Simulation summary

Within r2SCAN on r2SCAN+rVV10 geometries, a surface Hf atom (bonded to 6 O, and to N of the adsorbate; 1.0 Å below the adsorbate-free surface's top heavy atom; one of 2 alike) beside intact adsorbed SiH(NMe2)3 on clean m-HfO₂(1̄11) (coverage 0.76 per nm²) is found to have a Bader charge on Hf in the ground state of 2.64 e, a Hf Bader charge (core-hole state, incl. hole charge) of 2.76 e and a difference between the highest and lowest initial-state Hf 4f7/2 shifts of like atoms of 0.17 eV.